Relaxed structures from a DFT study of the reaction Rh(acac)(CO)2* + O* → Rh(CH3C(O)CHC(CH2)O)(CO)2* + OH* on Rh(211) precovered with 7.9 O per nm²

They can include metastable forms and reference structures, such as a clean host or a free molecule. Learned potentials proposed many of the starting structures, and made any amorphous part.

A slab (O14Rh120), relaxed in rev-vdW-DF2 with the first 60 atoms held:
134
Lattice="13.4753 0 0 -2.6951 13.2031 0 0 0 27.5" pbc="T T F"
Rh 6.738 0 6
Rh -0.27 1.32 6
Rh 6.199 2.641 6
Rh -0.808 3.961 6
Rh 5.66 5.281 6
Rh -1.347 6.601 6
Rh 5.121 7.922 6
Rh -1.887 9.242 6
Rh 4.582 10.562 6
Rh -2.426 11.883 6
Rh 2.156 0.44 6.778
Rh 8.624 1.76 6.778
Rh 1.617 3.081 6.778
Rh 8.085 4.401 6.778
Rh 1.078 5.721 6.778
Rh 7.546 7.042 6.778
Rh 0.539 8.362 6.778
Rh 7.007 9.682 6.778
Rh 0 11.002 6.778
Rh 6.468 12.323 6.778
Rh 11.05 0.88 7.556
Rh 4.043 2.2 7.556
Rh 10.511 3.521 7.556
Rh 3.504 4.841 7.556
Rh 9.972 6.161 7.556
Rh 2.965 7.482 7.556
Rh 9.433 8.802 7.556
Rh 2.426 10.122 7.556
Rh 8.894 11.443 7.556
Rh 1.887 12.763 7.556
Rh 0 0 8.334
Rh 6.468 1.32 8.334
Rh -0.539 2.641 8.334
Rh 5.929 3.961 8.334
Rh -1.078 5.281 8.334
Rh 5.39 6.601 8.334
Rh -1.617 7.922 8.334
Rh 4.851 9.242 8.334
Rh -2.156 10.562 8.334
Rh 4.312 11.883 8.334
Rh 8.894 0.44 9.112
Rh 1.887 1.76 9.112
Rh 8.355 3.081 9.112
Rh 1.347 4.401 9.112
Rh 7.816 5.721 9.112
Rh 0.808 7.042 9.112
Rh 7.277 8.362 9.112
Rh 0.27 9.682 9.112
Rh 6.738 11.002 9.112
Rh -0.269 12.323 9.112
Rh 4.312 0.88 9.89
Rh 10.78 2.2 9.89
Rh 3.773 3.521 9.89
Rh 10.241 4.841 9.89
Rh 3.234 6.161 9.89
Rh 9.702 7.482 9.89
Rh 2.695 8.802 9.89
Rh 9.163 10.122 9.89
Rh 2.156 11.443 9.89
Rh 8.624 12.763 9.89
Rh 6.189 2.631 10.644
Rh 5.657 5.271 10.623
Rh 12.106 6.612 10.646
Rh 5.117 7.915 10.629
Rh 4.578 10.553 10.626
Rh 11.028 11.896 10.645
Rh 4.045 13.196 10.632
Rh -0.275 1.343 10.653
Rh 12.649 3.979 10.685
Rh 11.567 9.269 10.665
Rh 2.137 0.442 11.398
Rh 8.622 1.746 11.397
Rh 1.615 3.081 11.421
Rh 8.075 4.37 11.419
Rh 7.531 7.022 11.399
Rh 0.53 8.364 11.393
Rh 7.007 9.669 11.399
Rh 6.458 12.313 11.419
Rh 1.033 5.72 11.478
Rh -0.038 11.001 11.475
Rh 11.051 0.872 12.185
Rh 4.024 2.196 12.179
Rh 10.487 3.492 12.18
Rh 3.497 4.832 12.156
Rh 9.95 6.141 12.181
Rh 2.97 7.484 12.158
Rh 9.423 8.784 12.164
Rh 2.437 10.116 12.16
Rh 8.873 11.422 12.181
Rh 1.888 12.759 12.152
Rh 13.451 0.09 12.976
Rh 6.424 1.263 12.994
Rh 12.861 2.683 13.048
Rh 5.902 3.969 12.989
Rh 5.379 6.561 12.987
Rh 11.816 8.009 12.974
Rh 4.87 9.209 13.003
Rh 4.316 11.816 12.992
Rh 12.356 5.387 13.105
Rh 11.285 10.654 13.11
Rh 7.742 5.655 13.673
Rh 7.194 8.268 13.718
Rh 6.692 10.93 13.677
Rh 8.84 0.301 13.826
Rh 8.225 3.03 13.841
Rh 1.325 4.495 13.846
Rh -0.247 12.36 13.826
Rh 0.826 7.099 13.857
Rh 0.282 9.772 13.855
Rh 1.885 1.856 14.193
Rh 4.398 0.934 14.531
Rh 10.783 2.054 14.544
Rh 3.92 3.588 14.526
Rh 3.378 6.217 14.486
Rh 2.861 8.863 14.507
Rh 2.298 11.508 14.49
Rh 10.164 4.667 14.58
Rh 9.8 7.265 14.597
O -0.617 8.221 14.629
Rh 9.081 9.882 14.625
Rh 8.807 12.519 14.617
O 0.982 0.184 14.662
O 7.395 1.403 14.68
O 0.351 3.01 14.71
O 11.39 6.091 14.853
O 10.341 11.283 14.857
O 10.12 0.376 15.386
O 8.29 8.275 15.358
O 9.408 3.192 15.483
O 2.596 4.713 15.455
O 2.096 7.337 15.46
O 1.554 9.98 15.455
O 0.977 12.579 15.472
O 3.288 2.105 15.634
